{"compound": "Pb4Si4Ge3C5", "space_group": "Imm2, orthorhombic", "method": "DFT-r2SCAN", "calculated electronic band gap [eV]": 0.00}
{"compound": "molybdenum triiodide (MoI3)", "space_group": "Pmmn, orthorhombic", "method": "PBEsol+DMFT", "largest paramagnetic-state d-shell local moment at long times [Bohr magnetons]": 2.200, "max. instantaneous d moment [Bohr magnetons]": 2.593}
{"compound": "ZrNb2VN4 (100)", "space_group": "Imm2, orthorhombic", "system": "4.5 Å thick", "method": "MACE-MPA-0 (machine-learned potential)", "specific surface energy [J/m2]": 2.01}
{"compound": "Ni3InSn2", "space_group": "P6/mmm, hexagonal", "system": "Ga_In defect, sublattice concentration 1/6", "method": "DFT-PBEsol", "D(E) averaged from about 0.4 eV below to about 0.4 eV above E_F [states/eV per atom]": 0.434}